crystal	symmetry	case	functional	remark	result
In4 S2 Se3	C2/m	-	r2SCAN+rVV10	with most of the surface rearranged	elongation of the equilibrium shape 1.32; flatness of the equilibrium shape 1.08; share of the equilibrium shape on its main form of face 29 %; mean surface energy of the equilibrium shape 0.352 J/m²; formation energy of a 5 nm particle -0.573 eV per atom; sphericity of the equilibrium shape 0.89
O8 Sn1 Ti3	P2	-	HSE06	-	calculated band gap 4.04 eV
Ge4 Sc1 Zr1	Amm2	-	r²SCAN	-	volume 18.3 Å³ per atom
Co5 Sc4 Ti1	P4/mmm	-	r2SCAN+rVV10	-	largest atomic moment 1.23 μB; magnetisation 0.13 T; size of the spin polarisation at Fermi level 37 %
ordered Hf0.5Zr4.5In	Amm2	(100) surface	the study of adsorption in HSE06+D4 (starting from r2SCAN's structures)	-	adsorption energy of H by HSE06+D4 -1.47 eV; adsorption energy of OH by HSE06+D4 -2.705 eV; adsorption energy of H less that of OH by HSE06+D4 1.24 eV
Mg2RhGe2	C2/m	(001) surface	r²SCAN	-	work function 4.29 eV
Hg1 K2 Sn1 Te4	I-42m	neutral Hg vacancy, Hg-rich	r2SCAN+rVV10	-	formation energy 1.96 eV
Ga2 Pd1 Zr1	Pnma	-	r²SCAN	-	magnetic moment 0.00 μB per atom